Computed values

Q: What does r²SCAN give for Sc5CS5 (C2/m, monoclinic)?
A: The ε1 at 633 nm is 9.2 and the absorptive part ε2 of the complex permittivity for 633 nm light is 2.9.